DFT results

Crystal & Symmetry & Case & Theory & Remark & Result \\
\hline
δ′-NbN & P63/mmc & +0.5% biaxial strain in the (0001) plane & PET-OMat-S (machine-learned potential) & - & E_strain 1.111 meV per atom; ⟨σ∥⟩ (tension positive) 3.228 GPa \\
Ta₃Nb₃CN₂ & No. 156 & ε_biax = -2.25% in the (0001) plane & MACE-MPA-0 (machine-learned potential) & - & E_strain 19.01 meV per atom; ⟨σ∥⟩ (tension positive) -10.31 GPa \\
Si₄C₃Ge & No. 8 & -4.5% strain along the [100] axis, no transverse cell relaxation & DFT (PBEsol) & doubtful & E_strain 28.96 meV per atom \\
zinc-blende ZnS & F-43m & +1% uniaxial strain along [111] & MACE-MPA-0 (machine-learned potential) & - & E_strain 0.723 meV per atom; stress along the uniaxial loading direction (positive for tension) 1.142 GPa \\
AlVN₂H & No. 187 & ε_biax = -1% in the (0001) plane & PET-OMat-S (machine-learned potential) & - & E_strain 2.322 meV per atom; ⟨σ∥⟩ (tension positive) -4.262 GPa \\
alpha-SnCN2H5I3 & Amm2 & -1.5% uniaxial strain along [010] & SevenNet-l3i5 (machine-learned potential) & - & E_strain 0.093 meV per atom; stress along the uniaxial loading direction (positive for tension) -0.101 GPa \\
KScBr4 & Cmmm & +1.5% shear strain between [001] and [100] & SevenNet-0 (machine-learned potential) & - & E_strain 0.326 meV per atom; shearing stress 0.186 GPa \\
CdZnSeTe & No. 156 & ε_biax = +1.5% in the (101̄0) plane & PBEsol+D3(BJ) & doubtful: it includes the strain energy of another functional's geometry & E_strain 14.88 meV per atom \\
ordered GaP₀.₅As₀.₅ & No. 8 & +0.8% uniaxial deformation along [001] & GFN1-xTB (tight binding) & - & E_strain 0.362 meV per atom; stress along the uniaxial loading direction (positive for tension) 0.633 GPa \\
Zr₆NiTe₂ & No. 189 & -2.4% (101̄0) biaxial strain, out-of-plane dimension fixed & SevenNet-l3i5 (machine-learned potential) & - & E_strain 17.18 meV per atom; ⟨σ∥⟩ (tension positive) -5.683 GPa \\
η2-AlCu & - & +3% (001) biaxial strain, out-of-plane dimension fixed & PET-OMAD-S (machine-learned potential) & - & E_strain 18.35 meV per atom; ⟨σ∥⟩ (tension positive) 6.692 GPa \\
beta-BiI & No. 12 & +3% strain along the [100] axis, no transverse cell relaxation & PET-OMat-S+D3(BJ) (machine-learned potential) & - & E_strain 2.118 meV per atom; stress along the uniaxial loading direction (positive for tension) 0.532 GPa \\
2H-MoTe2 & P63/mmc & +1% biaxial strain in the (0001) plane & rev-vdW-DF2 & - & E_strain 2.198 meV per atom; ⟨σ∥⟩ (tension positive) 1.451 GPa \\
GaBP₂ & No. 160 & +2% (0001) biaxial strain, out-of-plane dimension fixed & PBE+D4 & - & E_strain 9.577 meV per atom; ⟨σ∥⟩ (tension positive) 4.674 GPa \\
ordered Zr₀.₅Ti₀.₅N & No. 166 & ε_biax = +2% in the (0001) plane & CHGNet 0.3.0 (machine-learned potential) & - & E_strain 4.957 meV per atom; ⟨σ∥⟩ (tension positive) 3.802 GPa \\
In₄Ga₂P₃As₃ & No. 8 & +1% uniaxial deformation along [001] & DFT (PBEsol) & - & E_strain 0.466 meV per atom; stress along the uniaxial loading direction (positive for tension) 0.633 GPa \\